Computed values

Q: What does DFT (PBEsol) give for rock salt Al0.67Sc0.33N with Zn on 2.08% of the cation sites and Ti on 2.08% of the cation sites (stress-free, one quasi-random Al30Sc16TiZnN48 cell) (remark: not checked against measurements)?
A: The a-axis lattice parameter is 4.220 Å.

Q: What does DFT (PBEsol) give for polar orthorhombic (Pca21) ZrO2 with N on 3.12% of the anion sites and Cl on 3.12% of the anion sites (stress-free, Zr32O60N2Cl2 cell) (remark: not checked against measurements)?
A: The a-axis lattice parameter is 5.287 Å, the b is 5.085 Å and the c-axis lattice constant is 5.099 Å.

Q: What does DFT (PBEsol) give for layered hexagonal (held flat) GaN with Mg on 16.7% of the cation sites and Hf on 16.7% of the cation sites (clamped to the wurtzite phase's (0001) plane at +2% biaxial strain, one quasi-random Ga32Mg8Hf8N48 cell) (remark: not checked against measurements)?
A: The a-axis lattice parameter is 3.348 Å and the c-axis lattice constant is 4.733 Å.

Q: What does r2SCAN+rVV10 give for wurtzite AlN with Mg on 25% of the cation sites and Hf on 25% of the cation sites, with the dopants filling adjacent basal planes in turn (stress-free, Al24Mg12Hf12N48 cell) (remark: not checked against measurements)?
A: The a-axis lattice parameter is 3.264 Å and the c-axis lattice constant is 5.229 Å.